Computed values

[LAK on r2SCAN geometries] amorphous indium gallium zinc oxide with an atomic ratio of In:Ga:Zn = 2:3:1, O atom (bonded to 1 In and 3 Ga; 2.93 Å from the defect) at interstitial H (charge -1; as H on metal; nearest metals Ga at 1.7 Å, In at 2.2 Å, Ga at 2.8 Å, Zn at 2.9 Å and In at 3.0 Å) (remark: such values missed their lab check; a learned potential made the glass; usually not the lowest form at this charge; includes a lasting rearrangement of the glass): quadrupole coupling C_Q of ¹⁷O = -2.54 MHz
[r2SCAN meta-GGA] amorphous indium gallium zinc oxide with an atomic ratio of In:Ga:Zn = 5:1:3, H atom (of a hydroxyl; nearest O at 0.987 and 1.89 Å; its O has Zn at 2.06 Å (which has 4 O), Zn at 2.09 Å (4 O), In at 2.27 Å (4 O)) at an O vacancy holding two H (charge +2; as one H on metal and a hydroxyl; the missing O was bonded to 2 In, 1 Ga and 1 Zn; nearest metals In at 2.2 Å, Zn at 2.2 Å, In at 2.3 Å, Ga at 2.3 Å and In at 3.4 Å) (remark: such values missed their lab check, which had only other elements; a learned potential made the glass): quadrupole coupling C_Q of ²H = 0.234 MHz, field-gradient asymmetry η = 0.02
[LC-ωPBE-D3(BJ)/SMD//B3LYP-D4] aqueous-phase scission of the germanium–oxygen bond in Ge(SiH3)3-OH (a molecular model for SiGe) by H2O2 (whose oxygen–oxygen bond stays intact), direct mechanism with no adduct intermediate, 3 additional explicit waters, etchant concentration 1 mol/L (remark: this method missed its lab check; the change with temperature is unreliable): log10 of the Eyring rate per bond in s⁻¹ (80 °C, 1 mol/L of etchant) = -3.9
[HSE06 + one-dimensional multiphonon theory] β-silicon nitride, Ta interstitial defect (Ta_i), total spin moment of 2 μB in the +1 charge state and 1 μB in the 0 charge state (remark: other routes probably dominate; such values missed their lab check badly, and real capture can be far faster): direct multiphonon capture cross-section at 300 K (electron capture at charge +1) = 1.3e-23 cm², direct multiphonon capture cross-section at 150 K (electron capture at charge +1) = 1.6e-23 cm², direct multiphonon capture cross-section at 450 K (electron capture at charge +1) = 1.9e-23 cm², direct multiphonon capture coefficient at 300 K (electron capture at charge +1) = 1.8e-16 cm³/s, activation energy of the capture cross-section near 300 K (electron capture at charge +1) = 0.01 eV
[r2SCAN+rVV10] otherwise unpassivated InSb(110) surface, reaction H* + H* → H2(g) (recombinative desorption) at two top atoms that face each other across a trough (In-H and Sb-H), surface supercell of 1.80 nm²: H-H distance at the transition state (a bond that the reaction forms) = 1.40 Å, In-H distance at the transition state (a bond that the reaction breaks) = 1.89 Å, Sb-H distance at the transition state (a bond that the reaction breaks) = 1.85 Å, lower bound on the transition state's imaginary frequency = 958 cm-1
[TASK] near-interface N_O plus F in an a-SiO2/a-InGaZnO4 stack, distance from interface 1 into the amorphous InGaZnO4: 6.5 Å (remark: one site in one model; includes a wider rearrangement of the stack; an unsure charge correction; its depth differs with its charge; the same calculation in HSE06 missed its lab check): transition level above valence band of amorphous InGaZnO4 (+3/-2) = 1.28 eV
[r2SCAN+rVV10] hydroxylated α-cristobalite SiO2(101) (single silanols, 4.9 OH/nm²), reaction O-AlMeCl* + OH → O-AlCl(CH2)* + H2O (hydrogen abstraction by a radical; following O-H* + AlMe2Cl → O-AlMeCl* + CH4; the grafted Al is bonded to one O and one OH of the surface), simulation cell of area 1.63 nm² (remark: not checked against measurements): reaction energy (from the separated reactants to the separated products) = -0.80 eV, reaction energy (from the separated reactants to the adsorbed products, before desorption) = -1.24 eV, desorption energy of the gaseous product = 0.44 eV
[LAK on r2SCAN geometries] amorphous In-Zn mixed oxide with a molar In-to-Zn ratio of 1:3, H atom (neighbours Zn at 1.66 Å (which has 3 O), In at 2.01 Å (3 O); nearest O at 2.53 and 2.56 Å) at an O vacancy holding one H (charge -1; as H on metal; the missing O was bonded to 1 In and 3 Zn; nearest metals In at 1.5 Å, Zn at 1.8 Å, Zn at 1.9 Å, Zn at 2.2 Å and In at 3.3 Å) (remark: such values missed their lab check, which had only other elements; a learned potential made the glass; it may ionize in a larger cell; metals trap two of the electrons, and in HSE06 such forms are almost never as stable as charge +1): quadrupole coupling C_Q of ²H = 0.055 MHz, field-gradient asymmetry η = 0.25
[r2SCAN ΔSCF on HSE06 geometries] o-Hf0.5Zr0.5O2(100) on a-SiO2, O atom (bonded to 1 Si at 1.63 Å, 1 Zr at 2.05 Å and 1 Hf at 2.77 Å; 4.1 Å from the defect's centre; at the interface) at an O vacancy with added 2 H (charge 0; 0.3 Å into the amorphous SiO2 from the interface) in a stack (remark: atoms' shifts narrowly missed their lab check; one small model of the interface; the alloy is an ordered stand-in; atoms move off their sites): core-level O 1s binding-energy shift (relative to the same atom without the defect) = -0.05 eV
[HSE06 hybrid DFT] orthorhombic tantalum(V) nitride, Mn on the Ta site (MnTa), site 8f (6 × N, mean bond length 2.09 Å) (remark: less sure for a partly filled d or f shell; this method missed its lab check): transition level above valence band (+1/-1) = 0.16 eV, transition level below conduction band (+1/-1) = 2.11 eV
[r2SCAN meta-GGA] N vacancy near the Si3N4/polar-GaN interfaces, amorphous Si3N4 on GaN(000-1) (N face), interface no. 2, 3.7 Å from the interface into the Si3N4, site with 3 Si nearest neighbours (remark: one site in one model; shallow levels aren't counted; includes a wider rearrangement of the stack; the carrier is trapped on other atoms nearby): stable charge with the Fermi level at the VBM of GaN = 3 e, stable charge with the Fermi level at the CBM of GaN = -1 e
[rev-vdW-DF2] reaction Al(N(CH3)2)2(iPr-amd)* → Al(N(CH3)2)(iPr-amd)* + N(CH3)2* on Al/Cu-terminated η2-CuAl(001) (axes b < c < a), iPr-amd: N,N'-diisopropylacetamidinate (remark: this method missed its lab check): activation barrier from the adsorbed reactant = 0.43 eV, energy of the transition state relative to the gas-phase reactant = -2.15 eV
[RPBE//rev-vdW-DF2] adsorbed cyclo[C(CH3)CH2CH2CH2CH2] on Al-terminated ZrAl3(110) in the D0₂₃ structure (remark: the same calculation in rev-vdW-DF2 missed its lab check): formation energy (against CH4(g) and H2(g)) = 5.77 eV
[RPBE on rescaled rev-vdW-DF2 geometries] near-surface B diffusion into the Si-terminated NbSi2(10-12) slab, 1.0 B atoms/nm², from the lowest-energy site within 2.15 Å below the surface to the lowest-energy site at a depth of 2.15–4.3 Å (remark: not checked against measurements; a lower minimum on the outer side makes the barrier from there higher; the saddle leads to a state with a displaced host atom; not the effective barrier, as the route passes a lower minimum that would trap the atom): energy of the saddle point relative to the starting site (without zero-point energy) = 1.54 eV
[r2SCAN meta-GGA] pristine Mo(110) after an uptake of 4.8 Cl atoms nm⁻², recoil ejection of Cl from the surface, PKA: Cl with 3 Cl–Mo bonds to the surface, depth from topmost atom: 0.01 Å, direction: outward normal, cell: 0.84 nm², temperature: 0 K (remark: this method missed its lab check on differences between elements' cohesive energies): frozen-atom removal energy (to take neutral Cl far away with every atom frozen) = 4.49 eV
[TASK on r2SCAN geometries] InSb (F-43m) at a substitutional Zn doping level of 9.0×10²⁰ cm⁻³ (In-site dopant fraction x = 6.25%), ordered doping with neutral centers, lattice parameters constrained to undoped r2SCAN+rVV10 values, excluding spin-orbit coupling (remark: the same calculation in HSE06 missed its lab check): rise of the absorption edge = 0.626 eV, optical effective mass of the holes = 0.389 m_e, unscreened plasma energy = 1.79 eV
[r2SCAN+rVV10] one Al atom adsorbed on 4% biaxially tensile-strained free-standing pristine monolayer 1H-WSe2 (remark: not checked against measurements; at its deepest site the atom has taken the place of one W, which it pushed off): barrier to pass through the sheet from its deepest site = 1.67 eV
[rev-vdW-DF2] Al(C2H5)3 adsorbed on Al-terminated RuAl(100) precovered with 1.9 chd per nm², 1.61 nm² cell, chd: 1,3-cyclohexadiene (remark: this method missed its lab check on clean surfaces): adsorption energy (negative if bound) = -1.70 eV
[HSE06 ΔSCF on r2SCAN geometries] cubic yttrium oxide [Ia-3], Hf on the Y site next to a vacancy on the Y sublattice (HfY–VY), charge -2, on the Y site with 6 O at 2.28 Å and the Y site with 6 O at 2.25 to 2.33 Å, atom: Hf with 6 O at 1.99 to 2.26 Å, part of the defect (remark: such values missed their lab check, which had only other elements; the frozen core may make Hf's shifts 10 to 20% too large): core-level Hf 4f binding-energy shift (relative to Hf on Y's site at charge +1) = -1.10 eV
[DD-r2SCAN] MgO (magnesium oxide) [Fm-3m], Na on the Mg site next to Ti on the Mg site (NaMg–TiMg), most stable configuration of each charge state (remark: the supercell may bias an open shell's anisotropy; not checked against measurements): slope of the formation energy with tensile biaxial strain in the (001) plane (charge 0, minimum over orientations) = -116 meV/%, slope of the formation energy with tensile biaxial strain in the (001) plane (charge 0, maximum over orientations) = -78 meV/%, slope of the formation energy with tensile strain under uniaxial stress along [110] (charge 0, minimum over orientations) = -54 meV/%, slope of the formation energy with tensile strain under uniaxial stress along [110] (charge 0, maximum over orientations) = -36 meV/%
[r2SCAN on r2SCAN+rVV10 geometries] hydroxylated m-ZrO2(-111) slab with 4.5 bridge-bonded OH per nm² of surface, P atom (in ClP; bonded to Cl, and to 2 O of the surface) of reacted PCl3 (split into ClP (on O) and 2 × Cl (on Zr)), coverage = 0.75/nm2 (remark: other products may be lower): Bader charge of P (ground state) = 1.92 e, Bader charge of P (with the core hole, counting its charge) = 1.66 e, adsorbate's gain of Bader electrons with the core hole (which overstates the charge transfer) = 0.71
[DFT (PBEsol)] W (tungsten) [Im-3m], randomly distributed substitutional Cl on W sites, 6.0 defects per 100 lattice sites (remark: many defects may have changed form on relaxing): shortest distance from Cl to the nearest Cl = 2.53 Å, shortest distance from Cl to the nearest W = 2.30 Å, shortest distance from W to the nearest W = 2.59 Å
[DFT (PBEsol)] sulfur interfacial diffusion at the coincidence-lattice interface of Ir(111) against N-terminated WC-type TaN(0001), 16:13 heterointerface supercell, azimuthal angle 13.9°, misfit strain of 2.7% and 2.7% accommodated in TaN (remark: the same calculation in r2SCAN missed its lab check; an idealized interface): segregation energy from its most stable site in bulk Ir (negative if bound) = -2.48 eV
[rev-vdW-DF2] otherwise H-passivated Si(001)-(2×1) surface, band of the antisymmetric deformation of GeH3 bonded to Ge (2 modes per cell) at the reacting site after the step Ge2H6(g) → Ge2H5* + H* (at the two atoms of one dimer (bare Si and bare Ge)), simulation cell of 2.4 nm² (remark: the product may have lower forms): harmonic wavenumber (intensity-weighted mean) = 847 cm-1
[harmonic transition-state theory on optB88-vdW//rev-vdW-DF2] elementary step Ni(CH2CHCH2)2* → Ni(CH2CHCH2)* + CH2CHCH2* over the Si termination of NiSi2(111) in the presence of preadsorbed nickel (15.6 atoms/nm²), A = 1.15 nm² (remark: the same calculation in rev-vdW-DF2 missed its lab check on clean surfaces' barriers; an adsorbed state may be short-lived; an earlier saddle may be higher): log10 of the forward rate constant in s⁻¹ (200 °C) = 13.0, log10 of the forward rate constant in s⁻¹ (300 °C) = 13.1, log10 of the forward rate constant in s⁻¹ (400 °C) = 13.1
[r2SCAN meta-GGA] non-polar orthorhombic (Pbcn) Hf0.5Zr0.5O2 with C on 3.12% of the anion sites and compensating vacancies on 3.12% of the O sites, zero stress, one Hf16Zr16C2O60 special quasirandom structure (SQS) (remark: not checked against measurements): theoretical band gap (counting any defect levels) = 2.30 eV
[HSE06 hybrid DFT] monoclinic gallium oxide, F on the O site next to Zn on the Ga site (FO–ZnGa), charge +1, spin 1/2, on the Ga site with 4 O at a mean 1.84 Å and the O site with 3 Ga at a mean 1.91 Å, about C1 symmetry, nucleus: O with 2 Ga at 1.90 to 2.03 Å and 1 Zn at 1.96 Å, with the most spin: principal ¹⁷O hyperfine value (smallest in size) = 36.0 MHz, principal ¹⁷O hyperfine value (middle in size) = 36.5 MHz, principal ¹⁷O hyperfine value (largest in size) = -284 MHz, core-polarization part of the isotropic ¹⁷O hyperfine coupling = 91.9 MHz
[HSE06 on r2SCAN geometries] AlSb (F-43m) at a substitutional Mg doping level of 5.4×10²⁰ cm⁻³ (Al-site dopant fraction x = 3.12%), ordered doping with neutral centers, lattice parameters constrained to undoped r2SCAN+rVV10 values, excluding spin-orbit coupling (remark: not checked against measurements): Fermi level below the valence band edge (undoped host with as many holes in jellium) = 0.180 eV
[PBEsol on HSE06 geometries] baddeleyite-type hafnium oxide, N on the O site next to Sc on the Hf site (NO–ScHf), charge -1, spin 1/2, on the O site with 4 Hf at a mean 2.20 Å, about C1 symmetry, nucleus: Hf with 6 O at 2.08 to 2.24 Å and 1 N at 2.19 Å, 2.19 Å from the atom with the most spin (remark: this charge is never the stable one; the isotropic part lacks core polarization): isotropic ¹⁷⁷Hf hyperfine coupling a = -16.2 MHz, axial ¹⁷⁷Hf hyperfine coupling b (A∥ = a + 2b) = -0.64 MHz
[r2SCAN meta-GGA] zinc-blende AlAs [F-43m], O on As's site next to interstitial H, charge +2, atom: Al with 1 O at 1.93 Å and 3 As at 2.42 to 2.52 Å, 1.9 Å from the defect: Bader charge of Al (ground state) = 2.10 e, change in the Bader charge of Al (from the perfect crystal) = 0.11 e
[transition-state theory on r2SCAN+rVV10] a single H adatom on Re(0001) (remark: this method missed its lab check on barriers): rate per path of hopping in the easiest direction (25 °C) = 3.8e+09 s⁻¹, rate per path of hopping in the easiest direction (100 °C) = 2e+10 s⁻¹, rate per path of hopping in the easiest direction (250 °C) = 1.4e+11 s⁻¹, rate per path of hopping in the easiest direction (400 °C) = 4.2e+11 s⁻¹
[r2SCAN+rVV10 with HSE06 band edges] As2Se3 (arsenic triselenide) [C2/m], Mn interstitial defect (Mn_i) (remark: a lower state may be missing; this method missed its lab check on levels): zero phonon line (hole capture at charge -1) = 0.54 eV